DFT results

At the HSE06//r²SCAN+rVV10 level, the removal of one surface atom as SiF4(g) on α-cristobalite SiO2(101) surface carrying 4.9 fluorine atoms per nm² on which 2.5 oxygen atoms per nm² have then been exchanged for 2 F apiece (1.63 nm² surface cell) (remark: not checked against measurements; an upper bound) shows a lowest removal energy found among the sites, with any ligands supplied by the surface of 5.82 eV.

At the r²SCAN+rVV10 level, the removal of one surface atom as Al(g) on initially unpassivated aluminum (111) surface with nitrogen adsorbed to an areal density of 1.2 atoms/nm² (0.83 nm² surface cell) (remark: not checked against measurements; a rebuilt layer, which a real surface needn't reach; an upper bound) shows a lowest removal energy found among the sites, with any ligands supplied by the surface of 4.63 eV.

According to RPBE//r²SCAN+rVV10, the removal of one surface atom as InF3(g) on OH-bearing a-InGaZnO4 + 6.9 HF(ads)/nm² in a rearranged geometry (1.16 nm² surface cell) (remark: not checked against measurements; a rebuilt layer, which a real surface needn't reach; an upper bound; one patch of a glass that a learned potential made) has a lowest removal energy found among the sites, with any ligands supplied by the surface of 2.99 eV.

According to HSE06//r²SCAN+rVV10, the removal of one surface atom as H2O(g) on rearranged F-containing amorphous HfO2 after adsorption of 3.3 HF/nm² (1.20 nm² surface cell) (remark: not checked against measurements; a rebuilt layer, which a real surface needn't reach; an upper bound; one patch of a glass that a learned potential made) has a lowest removal energy found among the sites, with any ligands supplied by the surface of 1.26 eV.